Formula  Symmetry  Functional  Unscreened Drude plasma energy [eV]  Minimum unscreened plasma energy over polarizations [eV]  Lowest plasmon frequency [eV]  Fraction of incident sunlight absorbed by an opaque specimen [%]  Daylight transmittance of a 10 nm film [%]  Width of the energy range where the principal components of Re ε differ in sign [eV]
PdRhYLa  #38  r2SCAN  3.96  3.33  10.74  45  24  0.00